Computed values

formula	symmetry	case	functional	theoretical direct band gap [eV]
TiSSe	P3m1	on the lattice of ZrSSe	HSE06	0.979